DFT results

| formula | space group | system | theory | volume [Å³ per atom] |
|---|---|---|---|---|
| ordered Cd0.75Hg0.25S0.5Se0.5 | R3m, No. 160 | - | GGA-PBEsol | 26.5 |
| Al2SeSi | I-42d, No. 122 | - | r²SCAN | 23.4 |
| HgNa2Se4Si | I-42m, No. 121 | - | MACE-MPA-0 (machine-learned potential) | 29.4 |
| BiLi3S4 | I-42m, No. 121 | - | GGA-PBEsol | 21.9 |
| CoNb2 | I4/mmm, No. 139 | - | PET-OMat-S (machine-learned potential) | 15.7 |
| Cl6Cs2IrNa | Fm-3m, No. 225 | uniaxial strain ε = -0.8% along [110] | r²SCAN | 27.3 |
| hafnium indium carbide MAX phase | - | - | vdW-DF-cx | 17.3 |
| PtRh | Pm-3m, No. 221 | - | HSE12 | 14.5 |